Calculated properties

HSE06 on r2SCAN geometries predicts that an O atom (bonded to 1 In, 1 Ga and 1 Zn; 3.94 Å from the defect) at interstitial H (charge -1; as H on metal; nearest metals Ga at 1.6 Å, In at 2.5 Å, In at 2.5 Å, Zn at 2.6 Å and Ga at 2.6 Å) in low-density amorphous InGaZnO<sub>4</sub> (5.53 g/cm³) (remark: such values missed their lab check; a learned potential made the glass; usually not the lowest form at this charge) has a quadrupole coupling C_Q of ¹⁷O of 5.97 MHz.